Simulation summary

Task: estimate the r²SCAN+rVV10 on rescaled r²SCAN geometries result for nitrogen at an interstitial site in RhAl (Pm-3m) (p(NH3) = p(H2) = 1 bar, assuming no compound formation) (remark: not checked against measurements).
Answer: log₁₀ solubility of N (N/host atomic ratio) at 100 °C -46.4, log₁₀ solubility of N (N/host atomic ratio) at 400 °C -24.9 and log₁₀ solubility of N (N/host atomic ratio) at 800 °C -14.7

Task: estimate the RPBE result for interstitial N in Ni (Fm-3m) (ferromagnetic, under 1 bar of N2, if no compound forms) (remark: this method missed its lab check on heats of solution).
Answer: log₁₀ solubility of N (N/host atomic ratio) at 100 °C -19.7, log₁₀ solubility of N (N/host atomic ratio) at 400 °C -13.0 and log₁₀ solubility of N (N/host atomic ratio) at 800 °C -9.8